Simulation summary

Compound  Space group  Functional  Calculated band gap [eV]
Cu3Ga7Al4N4H12Te2Se16  C2  HSE06 hybrid DFT  1.25